Computed values

Within r2SCAN, Au5Ge3F (space group P-62m, hexagonal) is found to have a cell volume per atom of 17.3 Å³ per atom.